First-principles data

| Crystal | Space group | Functional | Result |
|---|---|---|---|
| Lu3TaO7 | Cmcm | r2SCAN meta-GGA | number of 5d electrons per lutetium atom in filled states 1.1; band center ε_5d − E_VBM of occupied Lu states -2.87 eV; number of 4f electrons per lutetium atom in filled states 14; band center ε_4f − E_VBM of occupied Lu states -2.15 eV; number of 5d electrons per tantalum atom in filled states 2.3; band center ε_5d − E_VBM of occupied Ta states -4.37 eV |
| MgCu4ZnIn2 | P4/mmm | r2SCAN meta-GGA | number of 3d electrons per copper atom in filled states 9.8; DOS-weighted average of E − E_F over occupied Cu 3d states -3.62 eV; number of 3d electrons per zinc atom in filled states 10; DOS-weighted average of E − E_F over occupied Zn 3d states -7.97 eV; number of 5s electrons per indium atom in filled states 1.4; DOS-weighted average of E − E_F over occupied In 5s states -6.69 eV |
| BaSrMgTeO6 | F-43m | r2SCAN meta-GGA | number of 5p electrons per barium atom in filled states 5.9; band center ε_5p − E_VBM of occupied Ba states -10.01 eV; number of 5s electrons per tellurium atom in filled states 0.6; band center ε_5s − E_VBM of occupied Te states -9.15 eV; number of 5p electrons per tellurium atom in filled states 1.2; band center ε_5p − E_VBM of occupied Te states -5.20 eV |
| CsMnIO6 | P312 | r2SCAN meta-GGA | number of 2p electrons per oxygen atom in filled states 4.9; band center ε_2p − E_VBM of occupied O states -2.46 eV |
| La2RhCuAu | P21/m | r2SCAN meta-GGA | number of 3d electrons per copper atom in filled states 9.7; DOS-weighted average of E − E_F over occupied Cu 3d states -2.68 eV; number of 5d electrons per gold atom in filled states 9.6; DOS-weighted average of E − E_F over occupied Au 5d states -4.99 eV |
| FrGa3I8 | C2/m | r2SCAN+rVV10 | number of 4s electrons per gallium atom in filled states 1.4; band center ε_4s − E_VBM of occupied Ga states -5.43 eV; number of 4p electrons per gallium atom in filled states 1.6; number of 5p electrons per iodine atom in filled states 5.2; band center ε_5p − E_VBM of occupied I states -1.91 eV |
| Tl2TeBr2Cl4 | I4/m | r2SCAN+rVV10 | number of 4p electrons per bromine atom in filled states 5.3; band center ε_4p − E_VBM of occupied Br states -1.94 eV; number of 3p electrons per chlorine atom in filled states 5.4; band center ε_3p − E_VBM of occupied Cl states -2.28 eV |
| Sr2(PO4)Cl | Pbcm | r2SCAN meta-GGA | number of 3p electrons per phosphorus atom in filled states 1.0; band center ε_3p − E_VBM of occupied P states -4.62 eV; number of 2p electrons per oxygen atom in filled states 5.1; band center ε_2p − E_VBM of occupied O states -2.27 eV; number of 3p electrons per chlorine atom in filled states 5.8; band center ε_3p − E_VBM of occupied Cl states -1.39 eV |